- NiPd2Fe in P4/mmm, +1% biaxial strain in the (001) plane: EAM (force field) strain energy per atom 0.862 meV/atom, avg. in-plane stress (+ = tension) 0.962 GPa
- ordered CuIn₀.₅Al₀.₅O₂ in #10, (100) in-plane biaxial strain of +1%, no out-of-plane cell relaxation: DFT-PBEsol strain energy per atom 2.551 meV/atom, avg. in-plane stress (+ = tension) 3.772 GPa
- ordered In₀.₂₅Ga₀.₇₅TlSe₂ in #156, under biaxial strain of -0.5% in the (0001) plane: optPBE-vdW strain energy per atom 0.360 meV/atom, avg. in-plane stress (+ = tension) -0.327 GPa
- Cu6V2S4TeSe3 in Cm, +1% biaxial strain in the (001) plane, other dimensions held: SevenNet-0+D3(BJ) (machine-learned potential) strain energy per atom 1.239 meV/atom, avg. in-plane stress (+ = tension) 0.959 GPa
- Hf4MoSi3 in I4/mcm, +1.6% biaxial strain in the (110) plane, other dimensions held: SevenNet-0 (machine-learned potential) strain energy per atom 9.052 meV/atom, avg. in-plane stress (+ = tension) 5.125 GPa
- high-temperature hexagonal barium monoaluminate, under biaxial strain of +2.4% in the (0001) plane: rigid-ion Morse (force field) strain energy per atom 8.508 meV/atom, avg. in-plane stress (+ = tension) 3.695 GPa
- ilmenite-type zinc metatitanate, ε_[0001] = +1%, uniaxial: PET-OMat-S (machine-learned potential) strain energy per atom 0.611 meV/atom, uniaxial stress (+ tensile, − compressive) 1.819 GPa
- alpha-NiS in P63/mmc, -2.25% biaxial strain in the (0001) plane, other dimensions held: PET-OMAD-S (machine-learned potential) strain energy per atom 12.60 meV/atom, avg. in-plane stress (+ = tension) -7.382 GPa
- B20 manganese monosilicide, under biaxial strain of +1% in the (110) plane: CHGNet 0.3.0 (machine-learned potential) strain energy per atom 0.967 meV/atom, avg. in-plane stress (+ = tension) 1.171 GPa
- TlSe-type In₀.₅Ga₀.₅Se, ε_[110] = +0.8%, uniaxial: DFT-r2SCAN strain energy per atom 0.178 meV/atom, uniaxial stress (+ tensile, − compressive) 0.274 GPa
- ordered Sr₀.₂₅Ca₀.₇₅Po in #221, under biaxial strain of +1.5% in the (110) plane: PET-MAD-S 1.6 (machine-learned potential) strain energy per atom 3.542 meV/atom, avg. in-plane stress (+ = tension) 1.044 GPa
- gamma-selenium(IV) oxide, shear strain of +3.6% between the [001] and [100] directions: MACE-MPA-0+D3(BJ) (machine-learned potential) strain energy per atom 0.485 meV/atom, tangential stress 0.317 GPa
- C₈H₁₆N₂O₈S₂ in #2, ε_[001] = -1%, uniaxial: rVV10 strain energy per atom 0.050 meV/atom, uniaxial stress (+ tensile, − compressive) -0.122 GPa
- Zr2N2Te in Immm, +1% biaxial strain in the (001) plane: PET-OMat-S (machine-learned potential) strain energy per atom 2.885 meV/atom, avg. in-plane stress (+ = tension) 2.308 GPa
- WCr₁₀ in #12, under biaxial strain of +1% in the (010) plane: PET-MAD-S 1.6 (machine-learned potential) strain energy per atom 3.176 meV/atom, avg. in-plane stress (+ = tension) 4.249 GPa
- WPtNi₂Al₄ in #160, +2.25% strain along [112̄0], no Poisson relaxation: PET-OMAD-S (machine-learned potential) strain energy per atom 5.498 meV/atom, uniaxial stress (+ tensile, − compressive) 5.692 GPa
- A15 trivanadium silicide in #223, +1.5% strain along [111], no Poisson relaxation: DFT-r2SCAN (remark: doubtful) strain energy per atom 2.276 meV/atom
- B2 VRu, ε_[111] = +2.4%, uniaxial: CHGNet 0.3.0 (machine-learned potential) strain energy per atom 1.632 meV/atom, uniaxial stress (+ tensile, − compressive) 1.355 GPa
- ordered WS₀.₅SeTe₀.₅ in #156, under biaxial strain of +0.8% in the (0001) plane: SevenNet-0+D3(BJ) (machine-learned potential) strain energy per atom 1.678 meV/atom, avg. in-plane stress (+ = tension) 1.609 GPa
- ZrSnS₂Se₂ in #156, under biaxial strain of +1.2% in the (0001) plane: PET-MAD-S 1.6+D3(BJ) (machine-learned potential) strain energy per atom 3.418 meV/atom, avg. in-plane stress (+ = tension) 1.781 GPa
- Ti₂ZnGa in #123, (001) in-plane biaxial strain of +3.6%, no out-of-plane cell relaxation: PET-OMat-S (machine-learned potential) strain energy per atom 26.39 meV/atom, avg. in-plane stress (+ = tension) 7.091 GPa
- Co₂PtNi in #123, under biaxial strain of -2.4% in the (001) plane: PET-OMat-S (machine-learned potential) strain energy per atom 14.48 meV/atom, avg. in-plane stress (+ = tension) -8.502 GPa
- ZrTi₂MoN₄ in #160, (0001) in-plane biaxial strain of -1.5%, no out-of-plane cell relaxation: DFT-PBEsol strain energy per atom 10.04 meV/atom, avg. in-plane stress (+ = tension) -10.67 GPa
- coesite (silicon dioxide), (010) in-plane biaxial strain of +1.6%, no out-of-plane cell relaxation: Vashishta (force field) strain energy per atom 1.919 meV/atom, avg. in-plane stress (+ = tension) 1.597 GPa
- Ba₅Hf₄O₁₃ in #139, ε_[001] = -2%, uniaxial: CHGNet 0.3.0 (machine-learned potential) strain energy per atom 3.641 meV/atom, uniaxial stress (+ tensile, − compressive) -3.926 GPa
- NiAg₂CuIn₂ in #156, under biaxial strain of -1.5% in the (0001) plane: MACE-MPA-0 (machine-learned potential) strain energy per atom 4.106 meV/atom, avg. in-plane stress (+ = tension) -2.596 GPa
- PdSe2 in Pa-3, +5.4% shear strain between [110] and [001]: r2SCAN+SOC strain energy per atom 5.195 meV/atom, tangential stress 1.413 GPa
- Ga₂AlB₂As₅ in #8, under biaxial strain of +1% in the (010) plane: MACE-MPA-0 (machine-learned potential) strain energy per atom 1.814 meV/atom, avg. in-plane stress (+ = tension) 1.479 GPa
- SrIr2P2 in I4/mmm, -1.5% uniaxial strain along [110]: PET-MAD-S 1.6 (machine-learned potential) strain energy per atom 3.303 meV/atom, uniaxial stress (+ tensile, − compressive) -3.834 GPa
- wurtzite InAs in P63mc, +3% uniaxial strain along [0001], other dimensions held: rMS-RPBEl strain energy per atom 8.339 meV/atom, uniaxial stress (+ tensile, − compressive) 2.970 GPa
- YLuO₃ in #62, under biaxial strain of +3% in the (100) plane: MACE-MPA-0 (machine-learned potential) strain energy per atom 18.39 meV/atom, avg. in-plane stress (+ = tension) 6.943 GPa
- Ru₃Ir₂Ni₂ in #166, under biaxial strain of +2% in the (101̄0) plane: DFT-r2SCAN (remark: doubtful) strain energy per atom 18.88 meV/atom